Simulation summary

| crystal | space group | system | method | remark | lowest antisite pair formation energy [eV] |
|---|---|---|---|---|---|
| TaCu2 | P63/mmc | elements: metals | r²SCAN | - | 0.16 |
| MnFeAl | P6₃/mmc | elements: metals | r²SCAN | - | 0.20 |
| B20 FeGe | P213 | - | r²SCAN | - | 2.01 |
| La₃AuSi₃ | Imm2 | - | r²SCAN | - | -0.64 |
| CaAl2Si2-type BaCd₂As₂ | - | - | r2SCAN+rVV10 | - | 3.24 |
| TiAu₂ | I4/mmm | - | r²SCAN | - | 2.23 |
| Sr₃AlSb₃ | Cmce | - | r²SCAN | another defect is cheaper | 3.13 |
| chalcopyrite zinc silicon arsenide | - | elements: metals | r²SCAN | - | 1.16 |
| Zr3Pd3Al2 | P63/mcm | - | r²SCAN | - | 1.01 |
| Y₃Zn₈ | Immm | - | r²SCAN | another defect is cheaper | 2.38 |
| Ca₂MgGe₂ | C2/m | - | r²SCAN | - | 1.49 |
| CaSc₂O | R-3m | - | r²SCAN | - | 0.10 |
| NbNiGe | Pnma | - | r²SCAN | - | 2.31 |
| Sr6Bi3O2 | I4/mmm | - | r2SCAN+rVV10 | another defect is cheaper | 3.38 |
| Al8As7P | F-43m | - | HSE06 | - | 4.48 |
| Cd3TeS2 | Cmc21 | elements: metals | r2SCAN+rVV10 | - | 4.12 |
| Mg3InGaO6 | R3m | - | r²SCAN | - | -0.64 |
| ErPdSb | F-43m | - | r²SCAN | another defect is cheaper | 6.73 |
| ScMn2 | Cmcm | - | r²SCAN | - | 1.48 |
| Mg₃ZnTe₄ | P-43m | - | r²SCAN | - | -0.05 |
| Hg₂ZnTe₃ | Cc | - | r²SCAN | - | 0.05 |
| Na2MoO4 | Fd-3m | - | HSE06 | - | 10.94 |
| ZrAsTe | Immm | - | r²SCAN | - | 1.16 |
| PdTe₅ | P2/m | - | r2SCAN+rVV10 | - | 0.70 |